Computed values

(11-20)-oriented N2NbV surface (P-6m2, hexagonal), 8.6-Å-thick slab by PW91 -> density of electronic states g(E) within roughly 0.2 eV on either side of the Fermi level 0.657 states/eV per atom
MnSb (P63/mmc), (10-10) surface, 6.9 Å film by DFT-PBEsol -> density of electronic states g(E) within roughly 0.2 eV on either side of the Fermi level 0.584 states/eV per atom, electron spin polarization in an energy window around EF 11.52 %, maximum site-projected spin moment 3.266 μ_B
MnPt (P4/mmm, tetragonal) by DFT-r2SCAN (remark: not the ground state) -> density of electronic states g(E) within roughly 0.2 eV on either side of the Fermi level 0.231 states/eV per atom, Fermi velocity averaged over the Fermi surface 9.915 10⁵ m/s, electron spin polarization in an energy window around EF -3.22 %, maximum site-projected spin moment 4.095 μ_B; vs observed: ordered moment 4.3 μB (tetragonal, for Mn, 290 K)
(100)-oriented ordered Hf0.5Zr0.5N surface (Pmmn, orthorhombic), 4.7-Å-thick slab by DFT-PBEsol -> density of electronic states g(E) within roughly 0.2 eV on either side of the Fermi level 0.614 states/eV per atom
(010)-oriented Ge2NiPt surface (Pmc21, orthorhombic), 17.9-Å-thick slab by DFT-PBE -> density of electronic states g(E) within roughly 0.2 eV on either side of the Fermi level 0.445 states/eV per atom
(100)-oriented NbO8TaVW surface (Imm2, orthorhombic), 10.0-Å-thick slab by DFT-PBE -> density of electronic states g(E) within roughly 0.2 eV on either side of the Fermi level 0.471 states/eV per atom
Al2NiTa (I-4m2, tetragonal) by PW91 -> density of electronic states g(E) within roughly 0.2 eV on either side of the Fermi level 0.785 states/eV per atom, Fermi velocity averaged over the Fermi surface 3.223 10⁵ m/s
(10-10)-oriented C2SiTa surface (P63mc, hexagonal), 8.3-Å-thick slab by DFT-PBE -> density of electronic states g(E) within roughly 0.2 eV on either side of the Fermi level 0.189 states/eV per atom
(001)-oriented CN2Nb3 surface (Immm, orthorhombic), 9.4-Å-thick slab by DFT-PBEsol -> density of electronic states g(E) within roughly 0.2 eV on either side of the Fermi level 0.470 states/eV per atom
Cu2GeTe3 (Imm2), (100) surface, 8.5 Å film by rev-vdW-DF2 (remark: doubtful) -> density of electronic states g(E) within roughly 0.2 eV on either side of the Fermi level 0.283 states/eV per atom
(001)-oriented Ru2Si surface (Pnma, orthorhombic), 14.8-Å-thick slab by DFT-PBE -> density of electronic states g(E) within roughly 0.2 eV on either side of the Fermi level 0.830 states/eV per atom
(11-20)-oriented AgAu surface (R-3m, rhombohedral), 5.9-Å-thick slab by PBE+rVV10L (remark: doubtful) -> density of electronic states g(E) within roughly 0.2 eV on either side of the Fermi level 0.411 states/eV per atom
(001)-oriented CoNiSi4 surface (C2/m, monoclinic), 6.4-Å-thick slab by DFT (LDA) -> density of electronic states g(E) within roughly 0.2 eV on either side of the Fermi level 0.410 states/eV per atom
(11-20)-oriented N2NbZr surface (P-6m2, hexagonal), 7.6-Å-thick slab by AM05 -> density of electronic states g(E) within roughly 0.2 eV on either side of the Fermi level 0.640 states/eV per atom
Cu2Sb, (001) film, about 12 Å thick, with As for the outermost Sb by rev-vdW-DF2 -> density of electronic states g(E) within roughly 0.2 eV on either side of the Fermi level 0.444 states/eV per atom
(100)-oriented AsLiSiZr surface (P4/nmm, tetragonal), 7.3-Å-thick slab by DFT-r2SCAN -> density of electronic states g(E) within roughly 0.2 eV on either side of the Fermi level 0.360 states/eV per atom